HCl on 4H-SiC(000-1) terminated by one H atom per surface C atom, coverage 1.02 per nm², intact
functional: r2SCAN+rVV10
deformation energy of the surface: 0.01 eV
deformation energy of the adsorbate: 0.00 eV
interaction energy of the deformed adsorbate and surface: -0.18 eV
nonlocal dispersion term of the adsorption energy: -0.10 eV
zero-point energy change on adsorption: 0.03 eV
highest harmonic wavenumber of the adsorbate: 2875 cm-1

CF on hydroxylated α-quartz SiO₂(0001) with 9.7 geminal (Q2) silanols per nm², coverage 0.70 per nm², intact
functional: r2SCAN+rVV10
remark: at best metastable, as a reacted form is lower in r2SCAN+rVV10
deformation energy of the surface: 0.68 eV
deformation energy of the adsorbate: 0.06 eV
interaction energy of the deformed adsorbate and surface: -1.20 eV
nonlocal dispersion term of the adsorption energy: -0.11 eV
zero-point energy change on adsorption: 0.07 eV
highest harmonic wavenumber of the adsorbate: 1172 cm-1

Ru(EtCp)2 adsorbed on Mo(110), with half a layer of O in threefold hollows (2×1), coverage 0.89 per nm², intact
functional: r2SCAN+rVV10
deformation energy of the surface: 0.06 eV
deformation energy of the adsorbate: 0.10 eV
interaction energy of the deformed adsorbate and surface: -1.23 eV
nonlocal dispersion term of the adsorption energy: -0.83 eV

CF₄ on fluorinated monoclinic HfO₂(-111) with 18.3 F/nm², coverage 0.76 per nm², intact
functional: r2SCAN+rVV10
remark: the surface is metastable, as it has a lower form
deformation energy of the surface: 0.02 eV
deformation energy of the adsorbate: 0.01 eV
interaction energy of the deformed adsorbate and surface: -0.34 eV
nonlocal dispersion term of the adsorption energy: -0.21 eV
zero-point energy change on adsorption: 0.02 eV
highest harmonic wavenumber of the adsorbate: 1261 cm-1

pyridine adsorbed on bare AlN(10-10), coverage 1.08 per nm², intact
functional: r2SCAN+rVV10
deformation energy of the surface: 0.24 eV
deformation energy of the adsorbate: 0.05 eV
interaction energy of the deformed adsorbate and surface: -2.26 eV
nonlocal dispersion term of the adsorption energy: -0.28 eV

Co(CO)₃(NO) adsorbate on a clean TiO₂(101) substrate (anatase phase), coverage 0.86 per nm², intact
functional: r2SCAN+rVV10
deformation energy of the surface: 0.05 eV
deformation energy of the adsorbate: 0.05 eV
interaction energy of the deformed adsorbate and surface: -0.86 eV
nonlocal dispersion term of the adsorption energy: -0.38 eV

PCl₃ adsorbed on the clean Cu(111) surface, coverage 1.14 per nm², intact
functional: r2SCAN+rVV10
remark: at best metastable, as a reacted form is lower in r2SCAN+rVV10
deformation energy of the surface: 0.02 eV
deformation energy of the adsorbate: 0.00 eV
interaction energy of the deformed adsorbate and surface: -1.18 eV
nonlocal dispersion term of the adsorption energy: -0.44 eV
zero-point energy change on adsorption: 0.01 eV
highest harmonic wavenumber of the adsorbate: 465 cm-1

benzene adsorbed on bare cubic TaN(100), distorted, coverage 0.65 per nm², intact
functional: r2SCAN+rVV10
remark: the thin slab distorts; the surface is metastable, as it has a lower form
deformation energy of the surface: 0.89 eV
deformation energy of the adsorbate: 2.15 eV
interaction energy of the deformed adsorbate and surface: -4.99 eV
nonlocal dispersion term of the adsorption energy: -0.65 eV

NF₃ adsorbed on the clean Si-Co-Si-terminated CoSi₂(111) surface, coverage 0.91 per nm², intact
functional: r2SCAN+rVV10
remark: at best metastable, as a reacted form is lower in r2SCAN+rVV10
deformation energy of the surface: 0.00 eV
deformation energy of the adsorbate: 0.00 eV
interaction energy of the deformed adsorbate and surface: -0.17 eV
nonlocal dispersion term of the adsorption energy: -0.13 eV
zero-point energy change on adsorption: 0.01 eV
highest harmonic wavenumber of the adsorbate: 1033 cm-1

BuSH adsorbed on β-Si3N4(0001) with 6.0 F and 6.0 NH per nm², coverage 0.67 per nm², intact
functional: r2SCAN+rVV10
deformation energy of the surface: 0.02 eV
deformation energy of the adsorbate: 0.01 eV
interaction energy of the deformed adsorbate and surface: -0.59 eV
nonlocal dispersion term of the adsorption energy: -0.32 eV

CO adsorbate on a clean InP(110) substrate, coverage 0.68 per nm², intact
functional: r2SCAN+rVV10
deformation energy of the surface: 0.02 eV
deformation energy of the adsorbate: 0.00 eV
interaction energy of the deformed adsorbate and surface: -0.42 eV
nonlocal dispersion term of the adsorption energy: -0.10 eV
zero-point energy change on adsorption: 0.04 eV
highest harmonic wavenumber of the adsorbate: 2209 cm-1

acetic acid adsorbed on bare β-Mo2N(001), coverage 0.69 per nm², intact
functional: r2SCAN+rVV10
remark: the surface is metastable, as it has a lower form
deformation energy of the surface: 0.32 eV
deformation energy of the adsorbate: 3.59 eV
interaction energy of the deformed adsorbate and surface: -5.85 eV
nonlocal dispersion term of the adsorption energy: -0.43 eV